With HSE06 (partly with r2SCAN force constants) + T-matrix and Boltzmann transport, we obtain for Pt_C in 3C-carborundum (q = +2, n_def = 1 × 10²⁰ cm⁻³, no scattering by free carriers) (remark: the same calculation in r2SCAN missed its lab check on dopants that give free carriers; the defect's scattering is probably a little low; from a small supercell, whose images affect the defect strongly) a reduction of the lattice thermal conductivity at 300 K of 68 % and an added thermal resistivity at 300 K of 4.0 m K/kW.